Calculated properties

| formula | space group | case | functional | remark | electron band mass [m_e] |
|---|---|---|---|---|---|
| hexagonal ordered GaTe<sub>0.5</sub>Se<sub>0.5</sub> | P6<sub>3</sub>mc, no. 186 | two-dimensional (2D) nanosheet, 3-layer-thick film | GLLB-SC | doubtful | 0.16 |
| trigonal Cd1 Mg1 O3 Zn1 | P3m1, no. 156 | - | LDA | - | 0.18 |
| monoclinic Ge1 Mn1 P2 Se6 | C2, no. 5 | - | PBE | - | 1.32 |
| monoclinic ordered GeS<sub>0.5</sub>Se<sub>0.5</sub> | P2<sub>1</sub>/m, no. 11 | two-dimensional (2D) nanosheet, 1L | rev-vdW-DF2 | - | 0.28 |